* monoclinic ZrO2 in P21/c, C on O's site next to Mg on Zr's site, charge +1, spin 1/2, on the O site with 3 Zr at a mean 2.09 Å, about C1 symmetry, nucleus: O with 1 C at 1.36 Å and 2 Zr at 2.11 to 2.43 Å, 1.36 Å from the atom with the most spin: HSE06 hybrid DFT (remark: this charge is never the stable one) smallest-magnitude principal value of the ¹⁷O hyperfine tensor -4.32 MHz, ¹⁷O HFC principal value Aii (second largest in magnitude) -5.55 MHz, largest-magnitude principal value of the ¹⁷O hyperfine tensor -59.5 MHz, core spin-polarisation contribution to A_iso(¹⁷O) 13.4 MHz
* α-Al2O3 in R-3c, sodium replacing aluminum (Na_Al), charge 0, spin 1, about C1 symmetry, nucleus: O with 4 Al at 1.87 to 2.04 Å, 2.17 Å from the atom with the most spin: HSE06 hybrid DFT smallest-magnitude principal value of the ¹⁷O hyperfine tensor -1.97 MHz, ¹⁷O HFC principal value Aii (second largest in magnitude) -2.10 MHz, largest-magnitude principal value of the ¹⁷O hyperfine tensor -78.0 MHz, core spin-polarisation contribution to A_iso(¹⁷O) 21.1 MHz